## Na4BaP2 (R-3m), at the lattice parameters of Na4BaAs2
GW (G0W0 from HSE06) results
calculated VBM–CBM gap: 1.47 eV

## L10 NiFe (P4/mmm), -3% strain applied along the [100] axis
DFT-PBEsol results
remark: without LO-TO splitting
highest phonon wavenumber at q = 0 (without LO–TO splitting): 302 cm⁻¹